Computed values

- BaSm2CoO5 (Immm): r2SCAN+U shifted to the HSE06 gap (remark: 4f levels left out) direct optical absorption onset E_onset at 1 μm⁻¹ 3.82 eV, calculated blueshift of the absorption onset from the bandgap 0.73 eV, direct optical absorption onset E_onset at 10 μm⁻¹ 5.14 eV, direct contribution to the absorption coefficient at 589 nm 0.00 per μm, ideal solar cell efficiency for a 0.5 μm thick absorber with direct absorption only 0.5 %
- Rb2BaP2O7 (R32): r2SCAN shifted to the HSE06 gap direct optical absorption onset E_onset at 1 μm⁻¹ 7.41 eV, calculated blueshift of the absorption onset from the bandgap 1.46 eV, direct optical absorption onset E_onset at 10 μm⁻¹ 7.88 eV, direct contribution to the absorption coefficient at 589 nm 0.00 per μm, ideal solar cell efficiency for a 0.5 μm thick absorber with direct absorption only 0.0 %
- CaYO2Cl (C2/m): r2SCAN shifted to the HSE06 gap direct optical absorption onset E_onset at 1 μm⁻¹ 5.67 eV, calculated blueshift of the absorption onset from the bandgap 0.15 eV, direct optical absorption onset E_onset at 10 μm⁻¹ 6.70 eV, direct contribution to the absorption coefficient at 589 nm 0.00 per μm, ideal solar cell efficiency for a 0.5 μm thick absorber with direct absorption only 0.0 %
- BaSiH6 (R-3m): r2SCAN shifted to the HSE06 gap direct optical absorption onset E_onset at 1 μm⁻¹ 4.18 eV, calculated blueshift of the absorption onset from the bandgap 1.45 eV, direct optical absorption onset E_onset at 10 μm⁻¹ 4.83 eV, direct contribution to the absorption coefficient at 589 nm 0.00 per μm, ideal solar cell efficiency for a 0.5 μm thick absorber with direct absorption only 0.0 %
- CmSiS3 (P2_1/c): r2SCAN shifted to the HSE06 gap direct optical absorption onset E_onset at 1 μm⁻¹ 3.46 eV, calculated blueshift of the absorption onset from the bandgap 0.46 eV, direct optical absorption onset E_onset at 10 μm⁻¹ 3.74 eV, direct contribution to the absorption coefficient at 589 nm 0.00 per μm, ideal solar cell efficiency for a 0.5 μm thick absorber with direct absorption only 1.4 %
- K2ThF6 (Immm): r2SCAN shifted to the HSE06 gap direct optical absorption onset E_onset at 1 μm⁻¹ 9.42 eV, calculated blueshift of the absorption onset from the bandgap 0.40 eV, direct optical absorption onset E_onset at 10 μm⁻¹ 9.65 eV, direct contribution to the absorption coefficient at 589 nm 0.00 per μm, ideal solar cell efficiency for a 0.5 μm thick absorber with direct absorption only 0.0 %
- iron orthoniobate (I-4m2): r2SCAN+U shifted to the HSE06 gap direct optical absorption onset E_onset at 1 μm⁻¹ 3.52 eV, calculated blueshift of the absorption onset from the bandgap 0.69 eV, direct optical absorption onset E_onset at 10 μm⁻¹ 3.98 eV, direct contribution to the absorption coefficient at 589 nm 0.00 per μm, ideal solar cell efficiency for a 0.5 μm thick absorber with direct absorption only 1.2 %
- Y3AgSiS7 (P63): r2SCAN shifted to the HSE06 gap direct optical absorption onset E_onset at 1 μm⁻¹ 3.29 eV, calculated blueshift of the absorption onset from the bandgap 0.50 eV, direct optical absorption onset E_onset at 10 μm⁻¹ 3.83 eV, direct contribution to the absorption coefficient at 589 nm 0.00 per μm, ideal solar cell efficiency for a 0.5 μm thick absorber with direct absorption only 2.4 %
- C9H18B10 (P-1): r2SCAN+rVV10 shifted to the HSE06 gap direct optical absorption onset E_onset at 1 μm⁻¹ 4.51 eV, calculated blueshift of the absorption onset from the bandgap 0.02 eV, direct optical absorption onset E_onset at 10 μm⁻¹ 4.53 eV, direct contribution to the absorption coefficient at 589 nm 0.00 per μm, ideal solar cell efficiency for a 0.5 μm thick absorber with direct absorption only 0.0 %
- BaGa2GeS6 (C2/c): r2SCAN+rVV10 shifted to the HSE06 gap direct optical absorption onset E_onset at 1 μm⁻¹ 3.54 eV, calculated blueshift of the absorption onset from the bandgap 0.37 eV, direct optical absorption onset E_onset at 10 μm⁻¹ 3.98 eV, direct contribution to the absorption coefficient at 589 nm 0.00 per μm, ideal solar cell efficiency for a 0.5 μm thick absorber with direct absorption only 1.1 %
- K2Cr2HAsO10 (P32): r2SCAN shifted to the HSE06 gap direct optical absorption onset E_onset at 1 μm⁻¹ 4.41 eV, calculated blueshift of the absorption onset from the bandgap 0.02 eV, direct optical absorption onset E_onset at 10 μm⁻¹ 4.56 eV, direct contribution to the absorption coefficient at 589 nm 0.00 per μm, ideal solar cell efficiency for a 0.5 μm thick absorber with direct absorption only 0.0 %
- YPdF5 (P-1): r2SCAN shifted to the HSE06 gap direct optical absorption onset E_onset at 1 μm⁻¹ 3.89 eV, calculated blueshift of the absorption onset from the bandgap 0.11 eV, direct optical absorption onset E_onset at 10 μm⁻¹ 7.26 eV, direct contribution to the absorption coefficient at 589 nm 0.00 per μm, ideal solar cell efficiency for a 0.5 μm thick absorber with direct absorption only 0.1 %
- RbNaB2Cl8 (R-3m): r2SCAN+rVV10 shifted to the HSE06 gap direct optical absorption onset E_onset at 1 μm⁻¹ 7.46 eV, calculated blueshift of the absorption onset from the bandgap 0.51 eV, direct optical absorption onset E_onset at 10 μm⁻¹ 7.82 eV, direct contribution to the absorption coefficient at 589 nm 0.00 per μm, ideal solar cell efficiency for a 0.5 μm thick absorber with direct absorption only 0.0 %
- Na3IrF6 (P2_1/c): r2SCAN shifted to the HSE06 gap direct optical absorption onset E_onset at 1 μm⁻¹ 4.89 eV, calculated blueshift of the absorption onset from the bandgap 0.11 eV, direct optical absorption onset E_onset at 10 μm⁻¹ 8.87 eV, direct contribution to the absorption coefficient at 589 nm 0.00 per μm, ideal solar cell efficiency for a 0.5 μm thick absorber with direct absorption only 0.0 %
- Pb(AsF6)2 (P-4m2): r2SCAN shifted to the HSE06 gap+SOC direct optical absorption onset E_onset at 1 μm⁻¹ 6.96 eV, calculated blueshift of the absorption onset from the bandgap 0.03 eV, direct optical absorption onset E_onset at 10 μm⁻¹ 7.01 eV, direct contribution to the absorption coefficient at 589 nm 0.00 per μm, ideal solar cell efficiency for a 0.5 μm thick absorber with direct absorption only 0.0 %
- PdF2 (P3121): r2SCAN shifted to the HSE06 gap direct optical absorption onset E_onset at 1 μm⁻¹ 3.00 eV, calculated blueshift of the absorption onset from the bandgap 0.17 eV, direct optical absorption onset E_onset at 10 μm⁻¹ 3.16 eV, direct contribution to the absorption coefficient at 589 nm 0.00 per μm, ideal solar cell efficiency for a 0.5 μm thick absorber with direct absorption only 4.2 %
- C11H24BrNO2 (P-1): r2SCAN+rVV10 shifted to the HSE06 gap direct optical absorption onset E_onset at 1 μm⁻¹ 5.84 eV, calculated blueshift of the absorption onset from the bandgap 0.03 eV, direct optical absorption onset E_onset at 10 μm⁻¹ 5.94 eV, direct contribution to the absorption coefficient at 589 nm 0.00 per μm, ideal solar cell efficiency for a 0.5 μm thick absorber with direct absorption only 0.0 %
- phosphoryl bromide (Pnma): r2SCAN+rVV10 shifted to the HSE06 gap direct optical absorption onset E_onset at 1 μm⁻¹ 4.68 eV, calculated blueshift of the absorption onset from the bandgap 0.29 eV, direct optical absorption onset E_onset at 10 μm⁻¹ 5.09 eV, direct contribution to the absorption coefficient at 589 nm 0.00 per μm, ideal solar cell efficiency for a 0.5 μm thick absorber with direct absorption only 0.0 %
- Zn3Co2Al4O12 (C2/m): r2SCAN+U shifted to the HSE06 gap direct optical absorption onset E_onset at 1 μm⁻¹ 4.60 eV, calculated blueshift of the absorption onset from the bandgap 0.19 eV, direct optical absorption onset E_onset at 10 μm⁻¹ 4.97 eV, direct contribution to the absorption coefficient at 589 nm 0.00 per μm, ideal solar cell efficiency for a 0.5 μm thick absorber with direct absorption only 0.0 %
- Mn2I3Cl (C2/m): r2SCAN+U+rVV10 shifted to the HSE06 gap direct optical absorption onset E_onset at 1 μm⁻¹ 3.95 eV, calculated blueshift of the absorption onset from the bandgap 0.52 eV, direct optical absorption onset E_onset at 10 μm⁻¹ 4.56 eV, direct contribution to the absorption coefficient at 589 nm 0.00 per μm, ideal solar cell efficiency for a 0.5 μm thick absorber with direct absorption only 0.1 %
- KTlGa2Br8 (R-3): r2SCAN+rVV10 shifted to the HSE06 gap direct optical absorption onset E_onset at 1 μm⁻¹ 4.93 eV, calculated blueshift of the absorption onset from the bandgap 0.02 eV, direct optical absorption onset E_onset at 10 μm⁻¹ 5.33 eV, direct contribution to the absorption coefficient at 589 nm 0.00 per μm, ideal solar cell efficiency for a 0.5 μm thick absorber with direct absorption only 0.0 %
- CuTa2(P2O7)3 (P2_1/c): r2SCAN shifted to the HSE06 gap direct optical absorption onset E_onset at 1 μm⁻¹ 5.37 eV, calculated blueshift of the absorption onset from the bandgap 1.13 eV, direct optical absorption onset E_onset at 10 μm⁻¹ 6.55 eV, direct contribution to the absorption coefficient at 589 nm 0.00 per μm, ideal solar cell efficiency for a 0.5 μm thick absorber with direct absorption only 0.0 %
- Al3CrO6 (Pc): r2SCAN+U shifted to the HSE06 gap direct optical absorption onset E_onset at 1 μm⁻¹ 5.42 eV, calculated blueshift of the absorption onset from the bandgap 0.13 eV, direct optical absorption onset E_onset at 10 μm⁻¹ 5.46 eV, direct contribution to the absorption coefficient at 589 nm 0.00 per μm, ideal solar cell efficiency for a 0.5 μm thick absorber with direct absorption only 0.0 %
- Tl2ReBr2F4 (C2/m): r2SCAN+rVV10 shifted to the HSE06 gap direct optical absorption onset E_onset at 1 μm⁻¹ 3.25 eV, calculated blueshift of the absorption onset from the bandgap 0.10 eV, direct optical absorption onset E_onset at 10 μm⁻¹ 4.81 eV, direct contribution to the absorption coefficient at 589 nm 0.00 per μm, ideal solar cell efficiency for a 0.5 μm thick absorber with direct absorption only 1.5 %
- C16H15Cl2NO2S (P-1): r2SCAN+rVV10 shifted to the HSE06 gap direct optical absorption onset E_onset at 1 μm⁻¹ 4.77 eV, calculated blueshift of the absorption onset from the bandgap 0.03 eV, direct optical absorption onset E_onset at 10 μm⁻¹ 4.78 eV, direct contribution to the absorption coefficient at 589 nm 0.00 per μm, ideal solar cell efficiency for a 0.5 μm thick absorber with direct absorption only 0.0 %
- YSc3(BO3)4 (P-1): r2SCAN shifted to the HSE06 gap direct optical absorption onset E_onset at 1 μm⁻¹ 6.38 eV, calculated blueshift of the absorption onset from the bandgap 0.13 eV, direct optical absorption onset E_onset at 10 μm⁻¹ 6.86 eV, direct contribution to the absorption coefficient at 589 nm 0.00 per μm, ideal solar cell efficiency for a 0.5 μm thick absorber with direct absorption only 0.0 %
- VOF3 (P1): r2SCAN+rVV10 shifted to the HSE06 gap direct optical absorption onset E_onset at 1 μm⁻¹ 5.00 eV, calculated blueshift of the absorption onset from the bandgap 0.12 eV, direct optical absorption onset E_onset at 10 μm⁻¹ 5.46 eV, direct contribution to the absorption coefficient at 589 nm 0.00 per μm, ideal solar cell efficiency for a 0.5 μm thick absorber with direct absorption only 0.0 %
- Ca5Al2Si3O14 (C2/c): r2SCAN shifted to the HSE06 gap direct optical absorption onset E_onset at 1 μm⁻¹ 7.16 eV, calculated blueshift of the absorption onset from the bandgap 0.57 eV, direct optical absorption onset E_onset at 10 μm⁻¹ 7.91 eV, direct contribution to the absorption coefficient at 589 nm 0.00 per μm, ideal solar cell efficiency for a 0.5 μm thick absorber with direct absorption only 0.0 %
- C6H8K2O8 (P21/c): r2SCAN+rVV10 shifted to the HSE06 gap direct optical absorption onset E_onset at 1 μm⁻¹ 6.69 eV, calculated blueshift of the absorption onset from the bandgap 0.04 eV, direct optical absorption onset E_onset at 10 μm⁻¹ 6.73 eV, direct contribution to the absorption coefficient at 589 nm 0.00 per μm, ideal solar cell efficiency for a 0.5 μm thick absorber with direct absorption only 0.0 %
- SbPF6 (Pm): r2SCAN+rVV10 shifted to the HSE06 gap direct optical absorption onset E_onset at 1 μm⁻¹ 6.47 eV, calculated blueshift of the absorption onset from the bandgap 0.31 eV, direct optical absorption onset E_onset at 10 μm⁻¹ 6.61 eV, direct contribution to the absorption coefficient at 589 nm 0.00 per μm, ideal solar cell efficiency for a 0.5 μm thick absorber with direct absorption only 0.0 %
- Rb3ScTa2O8 (P-3m1): r2SCAN shifted to the HSE06 gap direct optical absorption onset E_onset at 1 μm⁻¹ 6.02 eV, calculated blueshift of the absorption onset from the bandgap 0.13 eV, direct optical absorption onset E_onset at 10 μm⁻¹ 6.53 eV, direct contribution to the absorption coefficient at 589 nm 0.00 per μm, ideal solar cell efficiency for a 0.5 μm thick absorber with direct absorption only 0.0 %
- BaCo2(P2O7)2 (P-1): r2SCAN+U shifted to the HSE06 gap direct optical absorption onset E_onset at 1 μm⁻¹ 2.96 eV, calculated blueshift of the absorption onset from the bandgap 0.00 eV, direct optical absorption onset E_onset at 10 μm⁻¹ 3.07 eV, direct contribution to the absorption coefficient at 589 nm 0.00 per μm, ideal solar cell efficiency for a 0.5 μm thick absorber with direct absorption only 5.1 %